Within PET-MAD (a learned potential), O hopping along Si¹⁺-O-Si³⁺ at a Si(001)/SiO2 interface, model B (across 31: Si-O-Si 167°) at +7.5% strain is found to have an energy change in the hop of 0.000 eV and a migration barrier of 2.03 eV.
Within PET-MAD (a learned potential), S hopping along S(for O)-Si⁴⁺-S(for O) in amorphous SiO2, model A (around 144: Si-O-Si 174° and 131°) is found to have an energy change in the hop of -1.68 eV and a migration barrier of 0.0097 eV.
boron diffusing via Si⁰–Si³⁺–O at the SiO2/Si(110) interface strained by -1.2% (model A, entry 34: d(Si–Si) = 2.42 Å, ∠Si–O–Si = 143°) was studied in HSE06 (CP2K, on a learned potential's structure), where its energy change in the hop equals 0.786 eV and its migration barrier equals 1.37 eV.
Si hopping along O-Si⁴⁺-O in amorphous SiO2, model G (around 77: Si-O-Si 133° and 142°) was studied in PET-MAD (a learned potential), where its energy change in the hop equals 0.437 eV and its migration barrier equals 1.54 eV.
Within PET-MAD (a learned potential), the C jump along Si(1+)-Si(1+)-O at the SiO2/Si(111) interface (model A, entry 16: Si-Si distance 2.30 Å, Si-O-Si angle 135°) is found to have an energy change in the hop of 1.12 eV and a migration barrier of 1.90 eV.